Zr3N in Pnma, temperature: 1200 by PET-MAD corrected by r²SCAN, by classical dynamics → average linear CTE (300–1200 K, MD with a DFT-corrected MLIP) 7.7 ppm/°C